Calculated properties

- Pm-3m LiTl (110) contact to R-3m B (01-12): r2SCAN+rVV10 with HSE06 band edges (remark: this method failed a lab check: a barrier's change between two metals on one substrate) electron barrier 1.43 eV, hole barrier 0.62 eV
- Pmmn CuTe (001) contact to Cmc2<sub>1</sub> Gd<sub>3</sub>GaO<sub>6</sub> (110): r2SCAN+rVV10 with HSE06 band edges (remark: this method failed a lab check: a barrier's change between two metals on one substrate; 4f levels left out) electron barrier 3.62 eV, hole barrier 1.70 eV
- TiAl2 on GaN(000-1): r2SCAN interface energy -0.40 J/m²
- P3<sub>1</sub>12 V<sub>6</sub>C<sub>5</sub> (0001)/P4/mmm TiAl (101) interface: r2SCAN+rVV10 work of separation 5.37 J/m², shortest distance across 2.00 Å, contact potential 1.15 eV
- P6/mmm CoSn (0001)/R-3m Sr<sub>3</sub>P<sub>2</sub>O<sub>8</sub> (0001) interface: r2SCAN+rVV10 (remark: this method failed a lab check: work of separation) work of separation 0.72 J/m²
- GaN–a-Hf<sub>0.5</sub>Pr<sub>0.5</sub>O<sub>1.27</sub>N<sub>0.32</sub> interface: r2SCAN with hybrid band edges (remark: a learned potential made the glass; 4f levels left out) hole barrier -0.371 eV
- monolayer SnS2 on Mg(0001): r2SCAN+rVV10 with HSE06 band edges (remark: the sheet didn't stay whole; this method failed a lab check: a barrier's change between two contacts, against spectra) electron barrier -0.516 eV, hole barrier 2.98 eV
- R-3m Ge<sub>4</sub>As<sub>2</sub>Te<sub>7</sub> (0001)/P6<sub>3</sub>/m Ca<sub>5</sub>P<sub>3</sub>O<sub>12</sub>F (11-20) interface: r2SCAN+rVV10 work of separation 0.31 J/m², shortest distance across 2.69 Å, interface dipole 0.23 eV
- Pm-3m SrTiO<sub>3</sub> (100) on a R3m MoS<sub>2</sub> (0001) substrate: r2SCAN+rVV10 with HSE06 band edges valence offset (film less substrate) -1.18 eV, conduction offset (film less substrate) 0.75 eV
- Fm-3m YSb (100)/I-42d SiO<sub>2</sub> (001) interface: r2SCAN+rVV10 shortest distance across 2.02 Å
- P6/mmm YSi<sub>2</sub> (10-10)/I4/mmm Bi<sub>2</sub>O<sub>2</sub>Se (103) interface: r2SCAN+rVV10 (remark: this method failed a lab check: work of separation) work of separation 1.21 J/m²
- F-43m InSb (110)/P-3m1 ZrSe<sub>2</sub> (0001) interface: r2SCAN+rVV10 work of separation 0.22 J/m², shortest distance across 3.27 Å, interface dipole -0.51 eV
- YSb/Cd<sub>2</sub>SeTe (001) stack: r2SCAN with HSE06 band edges (remark: this method failed a lab check: a barrier's change between two contacts on one III–V crystal; this method failed a lab check: a barrier's change between two nitrides or other such compounds on Si or Ge) electron barrier -0.02 eV, hole barrier 1.12 eV
- P6<sub>3</sub>/m Si<sub>3</sub>N<sub>4</sub> (10-10)/P-3m1 MgBe<sub>2</sub>N<sub>2</sub> (0001) interface: r2SCAN+rVV10 work of separation 2.67 J/m², shortest distance across 1.73 Å, interface dipole 1.61 eV
- Pnma MoO<sub>3</sub> (100)/Fm-3m HoN (100) interface: r2SCAN+rVV10 work of separation 1.07 J/m², shortest distance across 2.35 Å, interface dipole 3.12 eV
- P-62m TaN (10-10)/Pnma LaYO<sub>3</sub> (110) interface: r2SCAN+rVV10 shortest distance across 1.87 Å, interface dipole 2.44 eV
- Al (001) on TaN-terminated tungsten carbide-structured TaN (10−11): r2SCAN+rVV10 spacing 1.80 Å
- GaN–a-Ta<sub>0.6</sub>B<sub>0.4</sub>O<sub>2.1</sub> interface: r2SCAN (remark: a learned potential made the glass) insulator density 4.971 g/cm³, insulator's optical permittivity 3.131
- Mo (110) on KCl (001): r2SCAN+rVV10 with HSE06 band edges electron barrier 2.23 eV
- 4H SiC(11-20) on Cm AlGa3N4(010) [wurtzite (11-20)]: r2SCAN+rVV10 work of separation 4.45 J/m², shortest distance across 1.79 Å, interface dipole 1.23 eV
- ScCu on H-terminated diamond(110): r2SCAN interface energy 0.46 J/m²
- Y substituting for Ni at the NiSi<sub>0.5</sub>Ge<sub>0.5</sub>(010)/Si<sub>0.5</sub>Ge<sub>0.5</sub>(001) interface, impurity sheet density 1.62×10¹⁴ cm⁻²: r2SCAN (remark: another sort of site lies lower; a lone dopant may differ; an idealized interface; this method failed its lab check) electron barrier 0.37 eV, hole barrier 0.23 eV
- P4/mmm Ca3BN3(110) on P-3m1 HfS2(0001): r2SCAN+rVV10 with HSE06 band edges valence offset (film less substrate) 1.24 eV, conduction offset (film less substrate) 0.68 eV
- P6<sub>3</sub>/mmc WSe<sub>2</sub> (0001)/R-3m Sb<sub>2</sub>Te<sub>2</sub>Se (0001) interface: r2SCAN+rVV10 work of separation 0.29 J/m², shortest distance across 3.66 Å, interface dipole -0.01 eV
- Amm2 KNbO<sub>3</sub> (010) on a Pnma GdGaO<sub>3</sub> (001) substrate: r2SCAN+rVV10 with HSE06 band edges (remark: 4f levels left out) valence offset (film less substrate) -0.40 eV, conduction offset (film less substrate) -2.93 eV
- Co/AlGaN<sub>2</sub> (0001) stack: r2SCAN with HSE06 band edges (remark: this method failed its lab check) electron barrier 2.26 eV, hole barrier 1.92 eV
- RhGa/c-BN (001) stack: r2SCAN interface energy 4.31 J/m²
- Cmcm NiB (010) contact to Fm-3m PbSe (100): r2SCAN+rVV10 with HSE06 band edges (remark: this method failed a lab check: a barrier's change between two metals on one substrate) hole barrier 0.27 eV
- Pm-3m Ti<sub>3</sub>InN (111)/P-3m1 ZrSe<sub>2</sub> (0001) interface: r2SCAN+rVV10 (remark: this method failed a lab check: work of separation) work of separation 1.49 J/m²
- Ge<sub>0.46875</sub>Si<sub>0.53125</sub>/Ge<sub>0.59375</sub>Si<sub>0.40625</sub> heterostructure grown on Ge(001): HSE06 + SOC electron barrier from the first layer into the second 0.129 eV, hole barrier from the first layer into the second -0.065 eV, calculated first layer's gap 0.646 eV, calculated second layer's gap 0.710 eV
- Pnma LaLuO3(100) on P-4m2 AlInAs2(112) [zincblende (110)]: r2SCAN+rVV10 with HSE06 band edges valence offset (film less substrate) -2.66 eV, conduction offset (film less substrate) 2.50 eV
- Pb (111) on C-terminated WC (0001): r2SCAN+rVV10 work of separation 2.21 J/m², work of adhesion (at most twice the metal's surface energy) 0.93 J/m², contact angle 0 degrees, spacing 1.87 Å